| crystal | system | functional | remark | hop length d over the migration barrier [Å] | maximum net displacement of a glass atom in the jump over the barrier [Å] | E_m of that single hop from its higher-energy site (coarser settings) [eV] | migration energy E_m for that individual jump from its deeper side, computed with coarser settings [eV] |
|---|---|---|---|---|---|---|---|
| a-SiO2 | one Ar atom, single-cell bottleneck in a ring containing 7 silicon and 7 oxygen atoms, center-to-nearest-atom distance 2.2 Å in the pristine glass, closest approach 2.57 Å between Ar and O | r2SCAN+rVV10 | a learned potential made the glass | 4.2 | 0.2 | 0.96 | 1.36 |